When B migration by the vacancy mechanism in C in Fd-3m (path: the lowest for long-range travel, on C's site, paired with a vacancy of C, charge -2) is calculated with DFT (r2SCAN) (remark: the pair may not be bound; it may have changed its form; this method missed its lab check), the activation energy for migration in the most favorable orientation, (001) biaxial strain of +2% is 3.673 eV.